Calculated properties

A surface O atom (bonded to 3 Al, and to Hf of the adsorbate; 0.1 Å below the adsorbate-free surface's top heavy atom; one of 3 alike) beside intact adsorbed HfCl4 on pristine α-Al2O3(0001) (adsorption density 0.73 nm⁻²) was studied in r2SCAN+rVV10 (remark: at best metastable, as a reacted form is lower), where its smallest bond length d(O–Al) equals 1.82 Å, its length of the longest oxygen–aluminum bond equals 2.01 Å and its interatomic distance of the O-Hf bond (substrate to adsorbate) equals 2.12 Å.